First-principles data

RhIr$_{2}$Te$_{6}$ (C2/m, monoclinic) by r²SCAN -> lattice constant a 20.03 angstrom, b-axis length 4.026 angstrom, unit-cell edge length c 5.413 angstrom
Sc$_{2}$VO$_{5}$ (I-4, tetragonal), Sb replacing vanadium (4-fold site), substitution level 1/5 by r²SCAN -> lattice constant a 7.790 angstrom, unit-cell edge length c 14.62 angstrom, average nearest-neighbor distance at the 4-coordinate dopant site 1.888 angstrom, ΔV$_{atom}$/V$_{atom}$ 0.913 %
CaCo$_{2}$P$_{2}$ (P3$_{2}$21, trigonal) by HSE -> lattice constant a 6.282 angstrom, unit-cell edge length c 6.518 angstrom
Zn2PSb3 (Cmc21) by r²SCAN -> lattice constant a 12.79 angstrom, b-axis length 7.314 angstrom, unit-cell edge length c 7.027 angstrom, calculated density 5.326 g cm⁻³, average nearest-neighbour interatomic distance 2.576 angstrom, average bond length from Sb to its 4 closest atoms 2.612 angstrom
CaScB$_{4}$ (P6/mmm, hexagonal), Zr replacing Sc, substitution level 1/4 by r²SCAN -> lattice constant a 3.196 angstrom, unit-cell edge length c 7.540 angstrom, average nearest-neighbor distance at the 12-coordinate dopant site 2.524 angstrom, ΔV$_{atom}$/V$_{atom}$ 0.305 %
Pt$_{7}$Cu$_{5}$ (Pmm2, orthorhombic) by r²SCAN -> lattice constant a 2.724 angstrom, b-axis length 8.097 angstrom, unit-cell edge length c 7.534 angstrom
ordered Hf$_{0.25}$Zr$_{0.5}$Ti$_{0.25}$O$_{2}$ (C2/m, monoclinic), H replacing O (next to 1 Hf and 2 Zr), substitution level 1/24 by r²SCAN -> lattice constant a 9.572 angstrom, b-axis length 6.392 angstrom, unit-cell edge length c 4.801 angstrom, average nearest-neighbor distance at the 3-coordinate dopant site 2.150 angstrom, ΔV$_{atom}$/V$_{atom}$ 0.684 %
Zr2Si (P31m) by r²SCAN -> lattice constant a 7.377 angstrom, unit-cell edge length c 3.787 angstrom
Nb$_{6}$RuAu (Pm-3, cubic), Cu replacing Ru, substitution level 1/4 by r²SCAN -> lattice constant a 5.176 angstrom, average nearest-neighbor distance at the 12-coordinate dopant site 2.881 angstrom, ΔV$_{atom}$/V$_{atom}$ -0.167 %
MgB$_{7}$ (Imma, orthorhombic), Sn replacing B (site 5 of 5), substitution level 1/56 by r²SCAN -> lattice constant a 6.036 angstrom, b-axis length 10.62 angstrom, unit-cell edge length c 8.175 angstrom, average nearest-neighbor distance at the 6-coordinate dopant site 2.205 angstrom, ΔV$_{atom}$/V$_{atom}$ 3.994 %
Mn$_{3}$N$_{2}$ (I4/mmm, tetragonal), S replacing N, substitution level 1/10 by GGA-PBEsol (remark: not the ground state; doubtful) -> lattice constant a 2.818 angstrom, unit-cell edge length c 12.15 angstrom, average nearest-neighbor distance at the 6-coordinate dopant site 2.232 angstrom, ΔV$_{atom}$/V$_{atom}$ 4.266 %
ZrNbV$_{4}$ (F-43m, cubic), Mn replacing vanadium, substitution level 1/16 by r²SCAN -> lattice constant a 7.216 angstrom, average nearest-neighbor distance at the 6-coordinate dopant site 2.431 angstrom, ΔV$_{atom}$/V$_{atom}$ -0.734 %
BaSr$_{3}$Pd (Pm-3m, cubic), K replacing Ba, substitution level 1/8 by r²SCAN -> lattice constant a 6.158 angstrom, average nearest-neighbor distance at the 12-coordinate dopant site 4.354 angstrom, ΔV$_{atom}$/V$_{atom}$ 0.176 %
Ni5Al3 (Cmmm) by r²SCAN -> lattice constant a 6.592 angstrom, b-axis length 7.388 angstrom, unit-cell edge length c 3.725 angstrom
CaGe$_{2}$ (P-3m1, trigonal), Y replacing Ca (7-fold site), substitution level 1/12 by r²SCAN -> lattice constant a 3.986 angstrom, unit-cell edge length c 20.52 angstrom, average nearest-neighbor distance at the 7-coordinate dopant site 3.020 angstrom, ΔV$_{atom}$/V$_{atom}$ -0.516 %
Mg$_{6}$ZnGa (I4/mmm, tetragonal), Li replacing Ga, substitution level 1/5 by r²SCAN (remark: doubtful: the k-mesh, or the interpolation on it, may be too coarse) -> lattice constant a 4.549 angstrom, unit-cell edge length c 15.78 angstrom, average nearest-neighbor distance at the 12-coordinate dopant site 2.978 angstrom